## methyl-terminated amorphous SiO₂ with residual OH (2.8 Si-CH₃ and 1.4 OH per nm²), a model of SiOCH, reaction O-H* + Mo(NtBu)2(NMe2)2 → O-Mo(NtBu)2(NMe2)* + HNMe2 (Mo(NtBu)2(NMe2)2 = bis(tert-butylimido)bis(dimethylamido)molybdenum), 1.45 nm² cell
r2SCAN+rVV10 results
remark: one patch of a glass that a learned potential made; the slab may have a lower form
Bader charge of the reacting H atom at the transition state: 0.59 e
Bader charge of the reacting Mo atom at the transition state: 2.25 e
Bader charge of the reacting N atom at the transition state: -1.19 e

## amorphous HfO2 with 6.7 OH per nm², reaction [C4H10O3P]H* + Hf(OtBu)4 → [C4H10O3P]Hf(OtBu)3* + tBuOH (Hf(OtBu)4 = tetrakis(tert-butoxo)hafnium) at a full inhibitor layer of butylphosphonic acid (bound by BuPO3H2 + OH* → PC4H10O3* + H2O; 3.3 per nm²), 1.19 nm² cell
r2SCAN+rVV10 results
remark: one patch of a glass that a learned potential made
Bader charge of the reacting H atom at the transition state: 0.65 e
Bader charge of the reacting Hf atom at the transition state: 2.65 e

## hydroxylated monoclinic ZrO2(-111), with 4.5 bridging OH per nm², reaction [C4H8O]H* + MoO2Cl2 → [C4H8O]MoO2Cl* + HCl at a full inhibitor layer of butanal (bound by butanal + H* → C4H9O*; 3.0 per nm²), 1.33 nm² cell
r2SCAN+rVV10 results
Bader charge of the reacting H atom at the transition state: 0.54 e
Bader charge of the reacting O atom at the transition state: -1.18 e
Bader charge of the reacting Mo atom at the transition state: 2.64 e
Bader charge of the reacting Cl atom at the transition state: -0.62 e

## amorphous Si3N4 with 4.3 NH2 and 4.3 NH per nm², reaction N-H* + HfCp(NMe2)3 → N-Hf(C5H5)(NMe2)2* + HNMe2 (HfCp(NMe2)3 = (cyclopentadienyl)tris(dimethylamido)hafnium) at a full inhibitor layer of hexafluoroacetylacetone (enol) (bound by Hhfac + NH2* → C5HO2F6* + NH3; 1.7 per nm²), less one molecule per cell,, 1.16 nm² cell
r2SCAN+rVV10 results
remark: one patch of a glass that a learned potential made; the slab has a lower form
Bader charge of the reacting H atom at the transition state: 0.47 e
Bader charge of the reacting Hf atom at the transition state: 2.38 e

## a-TiO₂ slab with 4.1 surface OH per nm², reaction O-H* + Ti(NMe2)4 → O-Ti(NMe2)3* + HNMe2 (Ti(NMe2)4 = tetrakis(dimethylamido)titanium) at a full inhibitor layer of bis(dimethylamino)dimethylsilane (bound by SiMe2(NMe2)2 + H* → SiC4H12N* + C2H7N; 2.0 per nm²), less one molecule per cell,, 1.46 nm² cell
r2SCAN+rVV10 results
remark: an unconfirmed saddle; one patch of a glass that a learned potential made
Bader charge of the reacting H atom at the transition state: 0.60 e
Bader charge of the reacting Ti atom at the transition state: 2.09 e
Bader charge of the reacting N atom at the transition state: -1.21 e

## a-Al₂O₃ slab with 7.2 surface OH per nm², reaction O-H* + AlMe2(OiPr) → O-AlMe2* + iPrOH (AlMe2(OiPr) = isopropoxodimethylaluminium) at a full inhibitor layer of acetylacetone (enol) (bound by Hacac + OH* → C5H7O2* + H2O; 3.6 per nm²), 1.11 nm² cell
r2SCAN+rVV10 results
remark: one patch of a glass that a learned potential made; the slab has a lower form
Bader charge of the reacting H atom at the transition state: 0.62 e
Bader charge of the reacting Al atom at the transition state: 2.46 e

## H-covered GaN(0001), reaction GaCl3(g) + H* → GaCl2* + HCl(g) (exchange with a surface group; the molecule's Cl atom bonds to the surface group's H atom, and the rest of the molecule stays on the surface) at a surface Ga atom, H on three top atoms in four, 1.05 nm² cell
r2SCAN+rVV10 results
Bader charge of the reacting H atom at the transition state: -0.05 e
Bader charge of the reacting Cl atom at the transition state: -0.49 e

## amorphous Ta2O5 with 4.7 OH per nm², reaction O-H* + HfCpCl3 → O-HfCl3* + CpH (HfCpCl3 = trichloro(cyclopentadienyl)hafnium), 1.27 nm² cell
r2SCAN+rVV10 results
remark: one patch of a glass that a learned potential made; other bonds change too; the slab has a lower form
Bader charge of the reacting H atom at the transition state: 0.42 e
Bader charge of the reacting Hf atom at the transition state: 2.54 e